TeAsCl in P3m1 by rev-vdW-DF2 => bulk modulus 32 GPa
SrLaVO4 in Cmcm, No. 63 by GGA-PBEsol => bulk modulus 156 GPa
CuZnInSe3 in Cm by r2SCAN meta-GGA => bulk modulus 62 GPa
TaReGe in P-62m, No. 189 by PET-OMat-S (machine-learned potential) => bulk modulus 227 GPa
NaUO3 in Pm-3m, No. 221 by SevenNet-l3i5 (machine-learned potential) => bulk modulus 120 GPa
Zr5WZn2 in I4/mmm, No. 139, fixed Ti5WZn2 cell by r2SCAN meta-GGA => bulk modulus 215 GPa
CaInF6 in Fm-3m, No. 225 by PET-MAD-S 1.6 (machine-learned potential) => bulk modulus 56 GPa
CdCu2I4 in I-42m by GGA-PBEsol => bulk modulus 21 GPa
EuAg in Pnma, No. 62 by r2SCAN meta-GGA => bulk modulus 36 GPa
BaAuGa2 in Cmcm, No. 63 by HSE06 hybrid DFT => bulk modulus 48 GPa
Nb3Mo3SnGe in R3, No. 146 by HSE06 hybrid DFT => bulk modulus 220 GPa
BaVO2H in P4/mmm by MACE-MPA-0 (machine-learned potential) => bulk modulus 97 GPa
Cs6RbKAg4P4 in Cm, No. 8 by PET-OMAD-S (machine-learned potential) => bulk modulus 18 GPa
PtSTe in F-43m, No. 216 by HSE06 hybrid DFT => bulk modulus 51 GPa
Co8Ni in I4/mmm, No. 139 by EAM (force field) => bulk modulus 177 GPa
SrRh2Si2 in I4/mmm by r2SCAN meta-GGA => bulk modulus 92 GPa
B2 NiTi in Pm-3m, No. 221, at p = 16 GPa by EAM (force field) => bulk modulus 186 GPa [experiment: NiTi (B2, Pm-3m) at ambient pressure: bulk modulus = 140 GPa]
Ca3Mg2Cu2P4 in P-3m1, No. 164 by MACE-MPA-0+D3(BJ) (machine-learned potential) => bulk modulus 77 GPa
TiBi2Sb in Cmc2_1, No. 36, fixed HfBi2Sb cell by MACE-MPA-0 (machine-learned potential) => bulk modulus 50 GPa
BiGaWO6 in P312 by r2SCAN meta-GGA => bulk modulus 151 GPa
Mg3Zn3Se5Te in P3m1, No. 156 by PET-OMat-S+D3(BJ) (machine-learned potential) => bulk modulus 52 GPa
TaAsTe in P4/nmm by MACE-MPA-0 (machine-learned potential) => bulk modulus 37 GPa
RbRhS2 in R3m, No. 160, fixed CsRhS2 cell by r2SCAN meta-GGA => bulk modulus 52 GPa
LiGeBiTe3 in P3m1 by rev-vdW-DF2 => bulk modulus 34 GPa